DFT results

bixbyite indium(III) oxide (space group Ia-3), nitrogen at an interstitial site, charge +3 / r2SCAN / average net Bader charge of 2 oxygen atoms at a distance of 3.7 Å from the defect centre -1.27 e / Bader atomic charge at a single O site (distance to defect centre: 3.8 Å) -1.27 e / average net Bader charge of 2 oxygen atoms at a distance of 4.0 Å from the defect centre -1.27 e
monoclinic zirconium dioxide (space group P21/c), substitutional copper on the zirconium site, charge -2, spin 1/2, about C1 symmetry, nucleus: Zr with 7 O at 2.01 to 2.31 Å, 3.6 Å from the atom with the most spin / DD-PBE0 on HSE06 geometries (remark: not checked against measurements) / quadrupolar coupling constant of ⁹¹Zr -30.4 MHz
N absorbed interstitially just under the (111) surface of Mo, 1.9 N atoms/nm², most stable site up to 2.15 Å deep / r2SCAN+rVV10 on rescaled rev-vdW-DF2 geometries (remark: the same calculation in rev-vdW-DF2 missed its lab check on pure metals) / formation energy of absorbed N from gas-phase NH3 with 3/2 H2(g) as by-product (negative means exothermic) 1.13 eV / E − E(N on surface) 1.76 eV
perovskite-phase LaAlO3, (111) film at 0% biaxial strain, space group C2/c, pseudocubic axes a ≤ b ≤ c / PBEsol on r2SCAN+rVV10 geometries (remark: this method missed its lab check; its symmetry isn't settled) / optical dielectric constant ε_opt (E ∥ a) 4.78 / ε∞ (E ∥ b) 4.82 / ε∞ (E ∥ c) 4.82
F on O's site in amorphous In-Ga oxide (In:Ga = 1:5), at an O site originally bonded to Ga at 1.85 Å, Ga at 1.90 Å, Ga at 1.91 Å / HISS (remark: a learned potential made the glass; not checked against measurements; one site in one model) / trap depth Ec − Et (+/-) 0.36 eV
B- and P-doped silica glass with B:P:Si = 3:2:14 (simulated as Si28B6P4O75), reaction P=O + H2O → P(OH)-OH of one molecule with one P=O bond, at one 1.45 Å bond picked as typical, with the attacked P bonded to O at 1.45, O at 1.56, O at 1.57 and O at 1.61 Å, and the double bond's O to 1 P, with the molecule beside it, before it reacts / r2SCAN+rVV10 (remark: the glass is a bond-switching model) / net Bader charge of the phosphorus atom under attack 3.77 e / Bader charge on the O atom of the double bond -1.46 e / net Bader charge on the reacting molecule's O -1.29 e / Bader charge on the transferred H atom 0.66 e
bare, unpassivated (001) surface of the C54 polymorph of TiSi2, N atom (in N2; bonded to N, and to Ti of the surface) of reacted N2O (split into N2 (on Ti) and O (on Si and Ti)), coverage 0.64 per nm² / r2SCAN ΔSCF on r2SCAN+rVV10 geometries (remark: not checked against measurements; the thin slab distorts; the surface is metastable, as it has a lower form; other products may be lower) / core-level N 1s binding-energy shift (relative to N bonded to N and O in gaseous N2O, after adding the adsorbate-free surface's work function) -8.82 eV / initial-state part of the N 1s shift (relative to N bonded to N and O in gaseous N2O, after adding the adsorbate-free surface's work function) -3.43 eV / final-state (screening) part of the N 1s shift (relative to N bonded to N and O in gaseous N2O, after adding the adsorbate-free surface's work function) -5.39 eV
gaseous ZnH(OMe)⁺, doublet, cation of: hydrido(methoxo)zinc / ωB97X-D3(BJ) / ZPE 1.211 eV / ω_min (harmonic) 97 cm^-1 / highest vibrational frequency in the harmonic approximation 3172 cm^-1
pristine (110) facet of W, ordered monolayer of the sulfonic acid C6H6O3S (R-SO3H → RSO3* + ½ H2, R = phenyl), 4.04 molecules per nm², 2 per cell / rev-vdW-DF2 / avg. no. of bonds to substrate 3 per molecule / average O(molecule)–W(surface) bond distance 2.25 Å
Mn-doped 2H-WSe2 monolayer (free-standing) with Mn replacing W and a neighbouring adsorbed H atom / r2SCAN+rVV10 (remark: the same atoms are lower as another defect; such values missed their lab check) / trap level Et − Ev (+/0) 0.29 eV / trap depth Ec − Et (+/0) 1.41 eV / (+1/0) transition level referenced to vacuum -5.05 eV / trap level Et − Ev (0/-) 1.15 eV / trap depth Ec − Et (0/-) 0.55 eV / (0/-1) transition level referenced to vacuum -4.19 eV
bare (0001) face of beta-Si3N4, Cl atom (bonded to Si of the surface) of reacted AlMe2Cl (split into Al (on N), 2 × CH3 (on Si) and Cl (on Si)), coverage 0.67 per nm² / r2SCAN+rVV10 (remark: the surface is metastable, as it has a lower form; other products may be lower) / interatomic distance of the Cl-Si bond (adsorbate to substrate) 2.06 Å / vertical offset Δz from the highest non-H atom of the pre-adsorption surface 1.6 Å
interstitial H in amorphous In-Ga-Zn-O with an In:Ga:Zn atomic ratio of 5:1:6, mean over 6 sites with 2 Zn around the site / HSE06 (remark: a learned potential made the glass; not checked against measurements; in r2SCAN it would probably ionise first at some sites) / minimum one-step diffusion barrier for H hopping between metal neighbors in the -1 charge state 0.88 eV
the reaction CHC(CF2)O* → CHC(CF)O* + F* on Cu(111) / r2SCAN+rVV10//rev-vdW-DF2 (remark: the same calculation in rev-vdW-DF2 missed its lab check) / activation energy (Ea) relative to the adsorbed reactant state 0.47 eV
HfO2 (Pca2₁) doped with Ti at 6.25% of the cation sublattice, (001) film at -1% biaxial strain, one quasi-random Hf30Ti2O64 cell / r2SCAN (remark: not checked against measurements) / mean static k value at fixed strain 22.8 / ε⊥ (static, normal to the film plane, fixed strain) 23.5 / average high-frequency dielectric constant ε∞ 4.85 / long-axis (a) static dielectric constant, strain-clamped 20.2 / static relative permittivity εr along the b axis at constant strain 24.6 / low-frequency dielectric constant along [001], the polar axis, at constant strain 23.5
Pca2₁ Hf0.75Zr0.25O2 with 3.12% Ba on cation sites, compensated by vacancies on 1.56% of O sites, stress-free, one quasi-random Hf23Zr8BaO63 cell, single domain, axis 1 the long one and 3 along the polarization as counted from fluorite / PBEsol (remark: not checked against measurements) / piezoelectric strain coefficient d33 -2.2 pm/V / piezoelectric strain coefficient d31 -2.4 pm/V / piezoelectric strain coefficient d32 -3.0 pm/V / piezoelectric strain coefficient d15 -2.9 pm/V / piezoelectric strain coefficient d24 7.1 pm/V / clamped-film piezoelectric coefficient d33,f along c -3.96 pm/V
non-crystalline Ga-Zn oxide of metal composition Ga:Zn = 1:1, Zn atom (neighbours O at 1.93, 1.97 and 2.03 Å; nearest metal Ga at 2.77 Å; 1.91 Å from the defect) at an O vacancy (charge +1; the missing O was bonded to 2 Ga and 2 Zn; nearest metals Ga at 1.9 Å, Zn at 1.9 Å, Zn at 2.5 Å, Zn at 3.0 Å and Ga at 3.1 Å) / HSE06 on r2SCAN geometries (remark: not checked against measurements; a learned potential made the glass; the isotropic part lacks core polarization; this form is never the stable one in HSE06) / A_iso(⁶⁷Zn) 128 MHz / ⁶⁷Zn hyperfine coupling Axx (smallest-magnitude principal value) 122 MHz / ⁶⁷Zn HFC tensor principal value of intermediate magnitude 123 MHz / zinc-67 principal hyperfine parameter A of largest magnitude 140 MHz
a 6-atom Ta cluster on bare Si(100), with buckled dimers (p(2×2)) / r2SCAN+rVV10 (remark: this method missed its lab check; reactions weren't searched for, so a lower one may exist) / energy of a surface-bond-breaking form relative to the ground-state intact form -0.39 eV
solid Zr(C17H33N2Si2)(Me) (C17H33N2Si2 has SMILES CC(C)(C)[N-][Si](C)(C)c1cc[c-]([Si](C)(C)[N-]C(C)(C)C)c1), molecular crystal, space group P21/c, 4 formula units per primitive cell / rev-vdW-DF2 (remark: this method missed its lab check on differences between like compounds; this functional's sublimation energies depend on the pseudopotentials) / E_sub (no ZPE or thermal corrections) 125.0 kJ mol⁻¹ / enthalpy of sublimation at 298 K, estimated as the static sublimation energy minus 2RT 120.0 kJ mol⁻¹ / intermolecular cohesive energy (molecules fixed in their crystal conformation) 128.7 kJ mol⁻¹ / negative of the monomer deformation energy in the crystal (−E_def) -3.8 kJ mol⁻¹
amorphous InGaZnO4 (cooled at 3 K/ps), Ga atom (neighbours O at 1.84, 1.85, 1.85 and 1.88 Å; nearest metal Zn at 2.92 Å; 2.62 Å from the defect) at interstitial H (charge 0; as H on metal; nearest metals Zn at 1.7 Å, Ga at 2.1 Å, Ga at 2.6 Å, In at 2.9 Å and In at 3.3 Å) / r2SCAN (remark: a learned potential made the glass; the structure isn't a minimum in HSE06; this form is never the stable one in HSE06) / s contribution to the local spin moment in the PAW sphere -0.002 electrons / p component of the local spin magnetization in the PAW sphere -0.003 electrons / d-orbital spin population in the atom's PAW sphere -0.001 electrons
hydrogen-free a-SiOC containing 9 at.% carbon (Si42C10O64 cell), one CO2 molecule, at one cell's bottleneck, in a ring of 9 Si and 9 O atoms, centred 2.43 Å from the nearest atom of the undisturbed glass, closest contact C to O 2.52 Å / rev-vdW-DF2 on r2SCAN+rVV10 geometries (remark: not checked against measurements; the glass is a bond-switching model; for the intact gas, which may also react with the glass) / permeation energy barrier ΔE_perm (top of the easiest pathway through the glass, with the free gas as zero) 0.36 eV / bottleneck energy of the easiest diffusion path through the glass, relative to the most stable site 0.78 eV
gas-phase dissociative ionization e⁻ + RhCp(C4H6) → RhCp + 1,3-C4H6⁺ + 2 e⁻, ligand: butadiene / PBE0-D3(BJ)//ωB97X-D3(BJ) (remark: not checked against measurements) / thermodynamic threshold energy at 0 K 11.97 eV
aluminum-doped tetragonal Hf0.5Zr0.5O2 (space group P42/nmc) with Al on 12.5% of its cation sites and compensating vacancies on 3.12% of its O sites, stress-free, one quasi-random Hf14Zr14Al4O62 cell / r2SCAN+rVV10 (remark: the tetragonal cell is distorted, and is tetragonal only on average) / effective coordination number of oxygen 3.1 / average bond length lav of O 2.084 Å
zincblende boron phosphide, substitutional yttrium on the boron site, in the growth that favours it most, with chemical potentials relative to the elements of -3.71 eV for Y and -0.92 eV for B / r2SCAN with HSE06 band edges (remark: not converged with the cell's size; not checked against measurements) / defect formation energy at the valence band maximum (q = +2) 6.68 eV / defect formation energy at the valence band maximum (q = +1) 7.00 eV / defect formation energy at the valence band maximum (q = 0) 7.96 eV / formation energy for EF in the middle of the band gap 7.96 eV
amorphous In-Ga-Zn-O (In:Ga:Zn = 4:2:3), Ga atom (bonded to 4 O at 1.81 to 1.87 Å) (the higher in coupling of 2 such), defect-free, quenched sample 1 / r2SCAN with semicore states (remark: such values missed their lab check; a learned potential made the glass) / ⁷¹Ga QCC (C_Q) 13.8 MHz